r²SCAN on HSE06 geometries run on periclase (magnesia), vacant Mg site, charge 0, spin 1, about D4h symmetry, nucleus: O with 5 Mg at 2.14 to 2.23 Å, with the most spin, mean of 2 alike (remark: HSE06, which gave the structure, may spread the hole too far) finished: quadrupole coupling eQVzz/h of ¹⁷O = -11.1 MHz, net spin on the atom (in its Voronoi cell) = 0.609 electrons
r²SCAN+rVV10 run on Ca/O co-substituted wurtzite AlN (8.33% of cation sites Ca, 8.33% of anion sites O), stress-free, one quasi-random Al44Ca4N44O4 cell (remark: this method missed its lab check) finished: optical permittivity perpendicular to c = 4.21, optical permittivity along c = 4.38